DFT results

1. K2Nd2IrO7 (R-3c): r2SCAN meta-GGA O 2p PDOS per atom integrated over occupied states 4.9, occupied O 2p band center relative to the valence band maximum -2.17 eV
2. tetragonal Hf$_{4}$FeBi$_{2}$ (No. 140): r2SCAN meta-GGA Hf 5d PDOS per atom integrated over occupied states 3.1, barycentre of the filled part of the Hf 5d band referenced to the Fermi energy -2.21 eV, Fe 3d PDOS per atom integrated over occupied states 6.7, barycentre of the filled part of the Fe 3d band referenced to the Fermi energy -2.66 eV, Bi 6s PDOS per atom integrated over occupied states 1.7, barycentre of the filled part of the Bi 6s band referenced to the Fermi energy -11.53 eV
3. cubic ThV$_{2}$Al$_{20}$ (No. 227): r2SCAN meta-GGA Al 3p PDOS per atom integrated over occupied states 2.1, barycentre of the filled part of the Al 3p band referenced to the Fermi energy -4.29 eV
4. tetragonal TaNb$_{4}$Si$_{3}$ (No. 140): r2SCAN meta-GGA Ta 5d PDOS per atom integrated over occupied states 4.1, barycentre of the filled part of the Ta 5d band referenced to the Fermi energy -2.53 eV, Nb 4d PDOS per atom integrated over occupied states 4.3, barycentre of the filled part of the Nb 4d band referenced to the Fermi energy -2.40 eV, Si 3p PDOS per atom integrated over occupied states 2.8, barycentre of the filled part of the Si 3p band referenced to the Fermi energy -3.67 eV
5. orthorhombic La$_{3}$Cu$_{3}$Ga$_{2}$ (No. 63): r2SCAN meta-GGA Ga 4s PDOS per atom integrated over occupied states 1.2, barycentre of the filled part of the Ga 4s band referenced to the Fermi energy -6.24 eV, Ga 4p PDOS per atom integrated over occupied states 2.4, barycentre of the filled part of the Ga 4p band referenced to the Fermi energy -1.95 eV
6. tetragonal Zr$_{4}$ZnSn (No. 124): r2SCAN meta-GGA Zr 4d PDOS per atom integrated over occupied states 3.2, barycentre of the filled part of the Zr 4d band referenced to the Fermi energy -1.15 eV, Zn 3d PDOS per atom integrated over occupied states 9.9, barycentre of the filled part of the Zn 3d band referenced to the Fermi energy -7.04 eV, Sn 5s PDOS per atom integrated over occupied states 1.3, barycentre of the filled part of the Sn 5s band referenced to the Fermi energy -7.89 eV
7. CsRbK2OCl2 (I4mm): r²SCAN+rVV10 Cs 5p PDOS per atom integrated over occupied states 5.9, occupied Cs 5p band center relative to the valence band maximum -9.32 eV, Rb 4p PDOS per atom integrated over occupied states 6.0, occupied Rb 4p band center relative to the valence band maximum -12.05 eV, K 3p PDOS per atom integrated over occupied states 6.0, occupied K 3p band center relative to the valence band maximum -13.68 eV
8. Sc4CuGaO (Cmcm): r2SCAN meta-GGA Sc 3d PDOS per atom integrated over occupied states 1.8, barycentre of the filled part of the Sc 3d band referenced to the Fermi energy -1.99 eV, Cu 3d PDOS per atom integrated over occupied states 9.7, barycentre of the filled part of the Cu 3d band referenced to the Fermi energy -3.50 eV, Ga 4s PDOS per atom integrated over occupied states 1.3, barycentre of the filled part of the Ga 4s band referenced to the Fermi energy -6.73 eV
9. monoclinic TlEuW$_{2}$O$_{8}$ (No. 15): r2SCAN meta-GGA Eu 4f PDOS per atom integrated over occupied states 6.1, occupied Eu 4f band center relative to the valence band maximum -1.05 eV, W 5d PDOS per atom integrated over occupied states 3.1, occupied W 5d band center relative to the valence band maximum -4.07 eV, O 2p PDOS per atom integrated over occupied states 4.8, occupied O 2p band center relative to the valence band maximum -2.35 eV
10. triclinic C$_{32}$H$_{24}$N$_{2}$O$_{2}$ (No. 2): r²SCAN+rVV10 N 2p PDOS per atom integrated over occupied states 3.1, occupied N 2p band center relative to the valence band maximum -5.80 eV
11. hexagonal Ba$_{4}$Mg$_{2}$RhCu (No. 187): r²SCAN+rVV10 Ba 5p PDOS per atom integrated over occupied states 6.0, barycentre of the filled part of the Ba 5p band referenced to the Fermi energy -14.44 eV, Rh 4d PDOS per atom integrated over occupied states 9.1, barycentre of the filled part of the Rh 4d band referenced to the Fermi energy -1.79 eV, Cu 3d PDOS per atom integrated over occupied states 9.9, barycentre of the filled part of the Cu 3d band referenced to the Fermi energy -3.00 eV
12. orthorhombic Ti$_{3}$PdPt$_{2}$Zn$_{2}$Al (No. 38): r2SCAN meta-GGA Ti 3d PDOS per atom integrated over occupied states 3.0, barycentre of the filled part of the Ti 3d band referenced to the Fermi energy -1.96 eV, Pd 4d PDOS per atom integrated over occupied states 9.3, barycentre of the filled part of the Pd 4d band referenced to the Fermi energy -3.97 eV, Pt 5d PDOS per atom integrated over occupied states 8.9, barycentre of the filled part of the Pt 5d band referenced to the Fermi energy -4.26 eV
13. trigonal Sr$_{2}$LaIr (No. 156): r2SCAN meta-GGA La 5d PDOS per atom integrated over occupied states 2.2, barycentre of the filled part of the La 5d band referenced to the Fermi energy -2.19 eV, La 4f PDOS per atom integrated over occupied states 0.2, barycentre of the filled part of the La 4f band referenced to the Fermi energy -2.16 eV, Ir 5d PDOS per atom integrated over occupied states 8.3, barycentre of the filled part of the Ir 5d band referenced to the Fermi energy -2.28 eV
14. C10H15CaNO9P2 (P-1, triclinic): r²SCAN+rVV10 C 2p PDOS per atom integrated over occupied states 2.8, occupied C 2p band center relative to the valence band maximum -4.33 eV, P 3p PDOS per atom integrated over occupied states 1.3, occupied P 3p band center relative to the valence band maximum -4.73 eV, O 2p PDOS per atom integrated over occupied states 5.0, occupied O 2p band center relative to the valence band maximum -2.59 eV
15. tetragonal Ti$_{6}$NiRh (No. 139): r2SCAN meta-GGA Ti 3d PDOS per atom integrated over occupied states 2.9, barycentre of the filled part of the Ti 3d band referenced to the Fermi energy -1.38 eV, Ni 3d PDOS per atom integrated over occupied states 8.8, barycentre of the filled part of the Ni 3d band referenced to the Fermi energy -2.28 eV, Rh 4d PDOS per atom integrated over occupied states 8.3, barycentre of the filled part of the Rh 4d band referenced to the Fermi energy -3.54 eV
16. trigonal Bi$_{3}$TeBr$_{7}$ (No. 156): r²SCAN+rVV10 Bi 6s PDOS per atom integrated over occupied states 2.0, occupied Bi 6s band center relative to the valence band maximum -9.75 eV, Bi 6p PDOS per atom integrated over occupied states 2.1, Te 5s PDOS per atom integrated over occupied states 1.9, occupied Te 5s band center relative to the valence band maximum -9.76 eV, Te 5p PDOS per atom integrated over occupied states 4.2